Computed values

According to r²SCAN+rVV10, thallium lanthanum bromide (Tl3LaBr6) (P21/c) has an atomic volume of 36.0 Å³ per atom.

According to r²SCAN, europium neptunium nitride (EuNpN3) (Imma) has an atomic volume of 14.3 Å³ per atom.